Simulation summary

* amorphous SiO2 surface with 4.1 fluorine atoms per square nanometer, etch step (*O)2SiF2 + HF(g) + NH3(g) → (*O)SiF3 + *OH + NH3(g) (HF breaking the Si-O back bond, with NH3 as the proton's relay), at the Si that starts bonded to F at 1.56, F at 1.58, O at 1.60 and O at 1.61 Å, whose 1.61 Å bond breaks, 1.45 nm² cell: HSE06-D3(BJ)//r2SCAN+rVV10 (remark: r2SCAN+rVV10 missed its lab check on barriers; a barrierless path may exist; a higher saddle may lie on the way; a lower adsorbed state, with the proton already passed, may exist; one patch of a glass that a learned potential made; one site of one small amorphous model; the saddle covers only a later part of the step; the surface is metastable, as it has a lower form) forward barrier from the adsorbed state 0.25 eV, largest forward energy span between any two states of the reaction profile, including desorption 0.91 eV